{"compound": "Si: the Si(001) surface with 1 Cl, 1 Ge and 3 Si added, structure 952b91", "method": "PBEsol", "total energy change from the initial state [eV]": -0.64}